According to r2SCAN on rescaled PBEsol geometries, a freestanding 0.2 nm (111) film of Co (Fm-3m) (1 atomic layer) (remark: not checked against measurements) has an E − E_bulk per atom at 0 K of 1.660 eV/atom and an excess energy normalized by the nominal surface area at 0 K of 2.49 J m⁻². According to HSE06 on r2SCAN geometries, an In atom (bonded to 5 O; 3.76 Å from the defect) at interstitial H (charge -1; as a hydroxyl; nearest metals Ga at 2.4 Å, Zn at 2.5 Å, Zn at 2.5 Å, In at 2.6 Å and Ga at 2.8 Å) in a-In–Ga–Zn–O with cation ratio In:Ga:Zn = 1:2:1 (remark: such values missed their lab check, which had only other elements; a learned potential made the glass; metals trap two of the electrons, and in HSE06 such forms are almost never as stable as charge +1) has a C_Q(¹¹⁵In) of -226 MHz. According to r²SCAN, an O atom (bonded to 2 In and 1 Zn; 3.31 Å from the defect) at interstitial H (charge -1; as a hydroxyl; nearest metals In at 2.6 Å, Zn at 2.7 Å, In at 2.7 Å, In at 2.7 Å and In at 2.8 Å) in amorphous In-Ga-Zn oxide (In:Ga:Zn = 2:1:2) (remark: such values missed their lab check; a learned potential made the glass; it may ionize in a larger cell; metals trap two of the electrons, and in HSE06 such forms are almost never as stable as charge +1; includes a lasting rearrangement of the glass) has a ¹⁷O NMR quadrupolar coupling parameter C_Q of 4.23 MHz and a quadrupole asymmetry parameter η of 0.66. According to scalar-relativistic PBE0, a two-atom system of uncharged K and V in free space (lowest electronic state found, relative to the separate atoms) (remark: not checked against measurements) has an interatomic potential at 1.8 Å of 3.395 eV, an interatomic potential at 2 Å of 1.741 eV, an interatomic potential at 2.2 Å of 0.800 eV, an interatomic potential at 2.4 Å of 0.159 eV and an interatomic potential at 2.6 Å of -0.238 eV. At the r2SCAN+rVV10 level, the reaction AlEt3 → C6H14Al* + H* (by C-H scission; AlEt3 = triethylaluminium) on clean (110) surface of tungsten (1.13 nm² cell) shows a Bader charge on the reacting W atom in the transition state of 0.11 e, a Bader charge on the reacting C atom in the transition state of -0.84 e and a Bader charge on the reacting H atom in the transition state of -0.27 e. According to r2SCAN+rVV10, a surface O atom (bonded to H and 2 Ti, and to Mo of the adsorbate; 1.3 Å below the adsorbate-free surface's top heavy atom) beside the adsorbed product of the step O-H* + MoO2Cl2 → O-MoO2Cl* + HCl on hydroxylated (001) surface of anatase TiO2 with 4.7 terminal OH groups per nm² (coverage 0.78 per nm²) (remark: the real surface's full reconstruction is left out; the product may have lower forms) has an O–H bond length of 0.97 angstrom, a shortest O–Ti bond of 2.24 angstrom, a longest O–Ti bond of 2.26 angstrom and a bond length between surface O and adsorbate Mo of 2.22 angstrom. According to rev-vdW-DF2, the reaction Ti(N(CH3)2)3(NH3)(Cp)* → Ti(N(CH3)2)2(NH3)(Cp)* + N(CH3)2* on N/Ti-terminated TiN(100) (remark: this method puts whole depositions too far uphill) has a reaction energy with each species adsorbed separately of -0.41 eV. At the scalar-relativistic PBE0 level, an isolated pair of neutral Ar and Br atoms (lowest electronic state found, head-on collision, by centre-of-mass energy) (remark: not checked against measurements) shows a closest-approach distance at 1000 eV of 0.532 angstrom and a closest-approach distance at 3000 eV of 0.3577 angstrom. At the r2SCAN ΔSCF level, a hydroxyl's O at interstitial H (charge +1) in non-crystalline In-Ga oxide of metal composition In:Ga = 2:1 (remark: a learned potential made the glass; some sites include a lasting rearrangement of the glass) shows a dispersion (1 s.d.) of oxygen 1s core-level shifts among 8 sites of 0.34 eV. At the PBEsol level, wurtzite GaN containing 33.3 at.% indium relative to total cations ((0001) film at +3% biaxial strain, one quasi-random Ga32In16N48 cell) (remark: not checked against measurements) shows a lattice parameter a of 3.398 angstrom and a lattice parameter c of 5.262 angstrom. At the rev-vdW-DF2 level, the reaction of Al(CH3CH(CH2)CH3)2* with RuCl4* to form Al(CH3CH(CH2)CH3)2Cl* and RuCl3* on Al-terminated RuAl(100) (remark: this method missed its lab check; the barrier may be too low, as DFT didn't follow the whole path) shows an activation barrier from reactants adsorbed at infinite separation of 0.16 eV. At the ωB97M-V/SMD//B3LYP-D4 level, the aqueous cleavage of the Si-O bond of SiH-O at a corner of the cage Si4O6, whose other corners bear H (a cluster model of hydrogen silsesquioxane) by HF with H3O⁺ (3 further explicit waters, etchant at 1 mol/L, its parts already together, associative path) (remark: this method missed its lab check) shows a ΔG‡ at 25 °C (maximum rise in G from the reactants or any prior minimum) of 45.3 kJ mol⁻¹ and a lg(k/s⁻¹) per bond from Eyring theory at 25 °C and c(preassociated etchant) = 1 mol/L of 4.9.